Calculations on BaLa2FeN4 (space group Cmcm) with DFT (r2SCAN) yield an average Bader charge of Ba of 1.39 e, an average Bader charge of La of 1.83 e, an average Bader charge of Fe of 1.27 e and an average Bader charge of N of -1.58 e.
Calculations on CrSrTeO6 (space group #149) with DFT (r2SCAN) yield an average Bader charge of Sr of 1.72 e, an average Bader charge of Cr of 2.07 e, an average Bader charge of Te of 3.40 e and an average Bader charge of O of -1.20 e.
Calculations on Ag4MgCa3 (space group #123) with DFT (r2SCAN) yield an average Bader charge of Ca of 1.34 e, an average Bader charge of Mg of 1.42 e and an average Bader charge of Ag of -1.36 e.
Calculations on Ga4MgO7 (space group #15) with DFT (r2SCAN) yield an average Bader charge of Mg of 1.77 e, an average Bader charge of Ga of 1.95 e and an average Bader charge of O of -1.37 e.
With DFT (r2SCAN), we obtain for Ga2InLa (space group #123) an average Bader charge of La of 1.24 e, an average Bader charge of In of -0.23 e and an average Bader charge of Ga of -0.51 e.
With DFT (r2SCAN), we obtain for ReK2RbCs2O6 (space group #12) an average Bader charge of Cs of 0.83 e, an average Bader charge of Rb of 0.84 e, an average Bader charge of K of 0.84 e, an average Bader charge of Re of 3.07 e and an average Bader charge of O of -1.21 e.
With DFT (r2SCAN), we obtain for Ga2Pt6Ni (space group #12) an average Bader charge of Ni of 0.46 e, an average Bader charge of Pt of -0.39 e and an average Bader charge of Ga of 0.94 e.
Calculations on ZnCa2BaSe4 (space group #63) with r²SCAN+rVV10 yield an average Bader charge of Ba of 1.47 e, an average Bader charge of Ca of 1.50 e, an average Bader charge of Zn of 0.76 e and an average Bader charge of Se of -1.31 e.
With r²SCAN+rVV10, we obtain for C6H6ClNO2S (space group #9) an average Bader charge of C of -0.02 e, an average Bader charge of H of 0.23 e, an average Bader charge of O of -1.40 e, an average Bader charge of N of -1.48 e, an average Bader charge of S of 3.24 e and an average Bader charge of Cl of -0.23 e.
With DFT (r2SCAN), we obtain for Al2Fe3Ge3 (space group #2) an average Bader charge of Fe of -0.79 e, an average Bader charge of Al of 1.67 e and an average Bader charge of Ge of -0.32 e.
With DFT (r2SCAN), we obtain for Sn3GaCa4 (space group #25) an average Bader charge of Ca of 1.36 e, an average Bader charge of Ga of -1.25 e and an average Bader charge of Sn of -1.40 e.
Calculations on GdKTeSe (space group #160) with r²SCAN+rVV10 yield an average Bader charge of K of 0.79 e, an average Bader charge of Gd of 1.82 e, an average Bader charge of Te of -1.26 e and an average Bader charge of Se of -1.35 e.
With r²SCAN+U, we obtain for NiTe4O12 (space group #1) an average Bader charge of Ni of 1.35 e, an average Bader charge of Te of 3.22 e and an average Bader charge of O of -1.19 e.
With r²SCAN+rVV10, we obtain for C12H10Li2O6 (space group #15) an average Bader charge of Li of 0.91 e, an average Bader charge of H of 0.30 e, an average Bader charge of C of 0.26 e and an average Bader charge of O of -1.32 e.
With DFT (r2SCAN), we obtain for ordered Hf1.5Zr1.5Al (space group #155) an average Bader charge of Hf of 0.31 e, an average Bader charge of Zr of 0.57 e and an average Bader charge of Al of -1.32 e.
With DFT (r2SCAN), we obtain for Zn4IrRhSi2 (space group #187) an average Bader charge of Rh of -1.44 e, an average Bader charge of Ir of -2.24 e, an average Bader charge of Zn of 0.43 e and an average Bader charge of Si of 0.98 e.
With DFT (r2SCAN), we obtain for KH2PO3S (space group #8) an average Bader charge of K of 0.88 e, an average Bader charge of H of 0.67 e, an average Bader charge of P of 3.42 e, an average Bader charge of O of -1.50 e and an average Bader charge of S of -1.14 e.
Calculations on MnTl5Br8 (space group #5) with r²SCAN+U+rVV10 yield an average Bader charge of Tl of 0.73 e, an average Bader charge of Mn of 1.35 e and an average Bader charge of Br of -0.62 e.
Calculations on PON (phosphorus oxynitride) (space group #9) with DFT (r2SCAN) yield an average Bader charge of P of 3.80 e, an average Bader charge of O of -1.60 e and an average Bader charge of N of -2.20 e.
With DFT (r2SCAN), we obtain for Ba6PdPtAu (space group P-31c) an average Bader charge of Ba of 0.90 e, an average Bader charge of Pd of -1.71 e, an average Bader charge of Pt of -1.88 e and an average Bader charge of Au of -1.71 e.
With r²SCAN+rVV10, we obtain for C4H12N4O6 (space group #15) an average Bader charge of C of 0.29 e, an average Bader charge of H of 0.23 e, an average Bader charge of O of -0.58 e and an average Bader charge of N of -0.12 e.
Calculations on MnAcGeO5 (space group #15) with r²SCAN+U yield an average Bader charge of Mn of 1.86 e, an average Bader charge of Ac of 2.37 e, an average Bader charge of Ge of 2.40 e and an average Bader charge of O of -1.32 e.
Calculations on SrNi2As2 (space group I4/mmm) with DFT (r2SCAN) yield an average Bader charge of Sr of 1.42 e, an average Bader charge of Ni of 0.00 e and an average Bader charge of As of -0.71 e.
Calculations on Ag4RbBr7 (space group #71) with r²SCAN+rVV10 yield an average Bader charge of Rb of 0.88 e, an average Bader charge of Ag of 0.60 e and an average Bader charge of Br of -0.47 e.